First-principles data

Calculations on orthorhombic Co$_{3}$Pd (Imm2) (FM) with LDA (VWN) yield a near-Fermi-level density of states (DOS, window half-width ≈ 0.4 eV) of 0.996 states/eV per atom, a near-E$_{F}$ spin polarization of -62.86 % and a largest atomic spin magnetic moment of 1.749 μB.

With revPBE, we obtain for La2Pd4Ga3Al3 (P6/mmm) a near-Fermi-level density of states (DOS, window half-width ≈ 0.4 eV) of 0.435 states/eV per atom.

With revPBE, we obtain for TiNbSi4 (Pmma) (-4.5% biaxial strain in the (001) plane, other dimensions held) a near-Fermi-level density of states (DOS, window half-width ≈ 0.4 eV) of 0.328 states/eV per atom.

Calculations on TiMo3S8 (P-6m2) with GGA-PBE (remark: doubtful: the average over energy may be far from the value at the Fermi level itself, and can even change the other way) yield a near-Fermi-level density of states (DOS, window half-width ≈ 0.4 eV) of 0.128 states/eV per atom.

Calculations on hexagonal Al$_{9}$CaPt$_{2}$ (P6/mmm) with LAK yield a near-Fermi-level density of states (DOS, window half-width ≈ 0.4 eV) of 0.301 states/eV per atom.

With DFT-LDA, we obtain for trigonal Hf$_{3}$Nb$_{2}$Se$_{8}$Te$_{2}$ (P3m1) (lattice parameters set to Hf$_{3}$V$_{2}$Se$_{8}$Te$_{2}$ values) a near-Fermi-level density of states (DOS, window half-width ≈ 0.4 eV) of 0.425 states/eV per atom.

With GGA-PBEsol, we obtain for NbTi3Si8 (Pmm2) (+2% uniaxial strain along [100], other dimensions held) (remark: doubtful: the average over energy may be far from the value at the Fermi level itself, and can even change the other way) a near-Fermi-level density of states (DOS, window half-width ≈ 0.4 eV) of 0.347 states/eV per atom.

With GFN1-xTB (tight binding), we obtain for W4GaS8 (F-43m) (+0.75% biaxial strain in the (001) plane) (remark: doubtful: the average over energy may be far from the value at the Fermi level itself, and can even change the other way) a near-Fermi-level density of states (DOS, window half-width ≈ 0.4 eV) of 0.360 states/eV per atom.

Calculations on cubic O$_{4}$Zn$_{3}$ (Fd$\bar{3}$m) with GGA-PBE yield a near-Fermi-level density of states (DOS, window half-width ≈ 0.4 eV) of 0.814 states/eV per atom.

Calculations on H2MnFeO4 (Pmc21) (at 4 GPa) with r2SCAN meta-GGA yield a near-Fermi-level density of states (DOS, window half-width ≈ 0.4 eV) of 0.233 states/eV per atom, a near-E$_{F}$ spin polarization of -100 % and a largest atomic spin magnetic moment of 3.976 μB.

With rev-vdW-DF2, we obtain for CrTaTe4 (P2/m, No. 10) (ferromagnetic (010) planes stacked antiferromagnetically) a near-Fermi-level density of states (DOS, window half-width ≈ 0.4 eV) of 0.425 states/eV per atom, a largest atomic spin magnetic moment of 2.613 μB and an energy relative to the FM-initialized state of -32.60 meV per Cr atom.

Calculations on orthorhombic Ag$_{9}$AuIn$_{2}$ (Cmmm) ((001)-plane biaxial strain: +2.4%) with optB88-vdW yield a near-Fermi-level density of states (DOS, window half-width ≈ 0.4 eV) of 0.299 states/eV per atom.

With GGA-PBEsol, we obtain for tetragonal Al$_{3}$Cu$_{8}$Ni (I$\bar{4}$m2) (lattice parameters set to NiCu$_{8}$Sn$_{3}$ values) a near-Fermi-level density of states (DOS, window half-width ≈ 0.4 eV) of 0.354 states/eV per atom.

With GGA-PBE, we obtain for trigonal CNNbW (P3m1) ((0001)-plane biaxial strain: +1.2%) a near-Fermi-level density of states (DOS, window half-width ≈ 0.4 eV) of 0.412 states/eV per atom, a strain energy E$_{s}$ of 6.334 meV atom⁻¹ and a mean in-plane normal stress in the tension-positive convention of 7.768 GPa.

Calculations on hexagonal CMoSZr (P$\bar{6}$m2) ((0001)-plane biaxial strain: +0.5%) with GGA-PBEsol yield a near-Fermi-level density of states (DOS, window half-width ≈ 0.4 eV) of 0.523 states/eV per atom, a strain energy E$_{s}$ of 0.568 meV atom⁻¹ and a mean in-plane normal stress in the tension-positive convention of 1.596 GPa.

Calculations on hexagonal Mo$_{2}$N$_{3}$W (P6$_{3}$/mmc) (at 2.5 GPa) with LAK yield a near-Fermi-level density of states (DOS, window half-width ≈ 0.4 eV) of 0.443 states/eV per atom.

Calculations on TiMo2N3 (P63/mmc) with GGA-PBE yield a near-Fermi-level density of states (DOS, window half-width ≈ 0.4 eV) of 0.373 states/eV per atom and an energy difference ΔE with respect to the P$\bar{3}$m1 ordered configuration of -3.142 meV atom⁻¹.

Calculations on trigonal AgCu$_{2}$In (P3m1) with GGA-PBEsol (remark: doubtful) yield a near-Fermi-level density of states (DOS, window half-width ≈ 0.4 eV) of 0.257 states/eV per atom.

With revTPSS, we obtain for orthorhombic MoO$_{9}$Re$_{2}$ (Cmmm) (remark: doubtful) a near-Fermi-level density of states (DOS, window half-width ≈ 0.4 eV) of 0.296 states/eV per atom.

Calculations on tetragonal CoNi$_{3}$Si$_{8}$ (P4/mmm) ((001)-plane biaxial strain: +2%) with TPSS yield a near-Fermi-level density of states (DOS, window half-width ≈ 0.4 eV) of 0.221 states/eV per atom.

With GGA-PBE, we obtain for hexagonal CHf$_{3}$N$_{2}$ (P6$_{3}$22) ((0001)-plane biaxial strain: +1.6%) a near-Fermi-level density of states (DOS, window half-width ≈ 0.4 eV) of 0.285 states/eV per atom.

With r2SCAN meta-GGA, we obtain for orthorhombic Cu$_{3}$InO$_{2}$ (Cmme) a near-Fermi-level density of states (DOS, window half-width ≈ 0.4 eV) of 0.223 states/eV per atom.

Calculations on trigonal AgOSbTe (P3m1) (at 2 GPa) with PBE+D3(BJ) yield a near-Fermi-level density of states (DOS, window half-width ≈ 0.4 eV) of 0.411 states/eV per atom.

With r2SCAN meta-GGA, we obtain for trigonal HfN$_{3}$Zr$_{2}$ (P$\bar{3}$m1) (+2.4% strain applied along the [11$\bar{2}$0] axis) a near-Fermi-level density of states (DOS, window half-width ≈ 0.4 eV) of 0.315 states/eV per atom, a strain energy E$_{s}$ of 7.327 meV atom⁻¹ and a uniaxial tensile stress (negative in compression) of 8.410 GPa.

Calculations on monoclinic C$_{7}$Ta$_{4}$Ti$_{2}$W (Cm) ((001)-plane biaxial strain: -2.4%) with r2SCAN meta-GGA (remark: doubtful: the average over energy may be far from the value at the Fermi level itself, and can even change the other way) yield a near-Fermi-level density of states (DOS, window half-width ≈ 0.4 eV) of 0.299 states/eV per atom.

Calculations on orthorhombic tungsten dioxide (Cmcm) with GGA-PBEsol yield a near-Fermi-level density of states (DOS, window half-width ≈ 0.4 eV) of 0.772 states/eV per atom.

Calculations on monoclinic N$_{6}$Nb$_{3}$TaTi$_{2}$ (Cm) ((100)-plane biaxial strain: -2.4%) with GGA-PBE (remark: doubtful: the average over energy may be far from the value at the Fermi level itself, and can even change the other way) yield a near-Fermi-level density of states (DOS, window half-width ≈ 0.4 eV) of 0.423 states/eV per atom.

With GGA-PBEsol, we obtain for SnGePb14 (P-4m2) (remark: doubtful) a near-Fermi-level density of states (DOS, window half-width ≈ 0.4 eV) of 0.318 states/eV per atom.

With DFT-LDA, we obtain for C14 Laves phase Fe$_{2}$Nb ((0001)-plane biaxial strain: -4.5%) (remark: doubtful) a near-Fermi-level density of states (DOS, window half-width ≈ 0.4 eV) of 1.264 states/eV per atom, a near-E$_{F}$ spin polarization of 8.19 % and a largest atomic spin magnetic moment of 0.615 μB.

Calculations on rhombohedral Co$_{4}$NiSi$_{10}$ (R$\bar{3}$m) with DFT-LDA yield a near-Fermi-level density of states (DOS, window half-width ≈ 0.4 eV) of 0.298 states/eV per atom.

Calculations on hexagonal BN$_{2}$Sb (P$\bar{6}$2m) with r2SCAN+rVV10 yield a near-Fermi-level density of states (DOS, window half-width ≈ 0.4 eV) of 0.358 states/eV per atom.

With GGA-PBE, we obtain for tetragonal Cr$_{2}$MoO$_{12}$Pb$_{4}$W (I4/mmm) (remark: not the ground state; doubtful) a near-Fermi-level density of states (DOS, window half-width ≈ 0.4 eV) of 0.200 states/eV per atom, a near-E$_{F}$ spin polarization of -51.61 % and a largest atomic spin magnetic moment of 2.873 μB.